Simulation summary

Task: estimate the DD-RSH-CAM result for Pt on Zn's site in MgZnO2 in Pmc21 (an ordered alloy).
Answer: distance from the Pt atom to its nearest neighbour, O (charge 0) 2.12 Å, displacement of the Pt atom from the lattice site (charge 0) 0.21 Å, distance from the Pt atom to its nearest neighbour, O (charge -1) 2.05 Å, displacement of the Pt atom from the lattice site (charge -1) 0.66 Å, distance from the Pt atom to its nearest neighbour, O (charge -2) 2.02 Å and displacement of the Pt atom from the lattice site (charge -2) 0.92 Å

Task: estimate the HSE result for Pt on Ge's site in alpha-quartz GeO2 in P3121.
Answer: distance from the Pt atom to its nearest neighbour, O (charge +1) 1.83 Å, displacement of the Pt atom from the lattice site (charge +1) 0.26 Å, distance from the Pt atom to its nearest neighbour, O (charge 0) 1.91 Å, displacement of the Pt atom from the lattice site (charge 0) 0.14 Å, distance from the Pt atom to its nearest neighbour, O (charge -1) 1.95 Å and displacement of the Pt atom from the lattice site (charge -1) 0.20 Å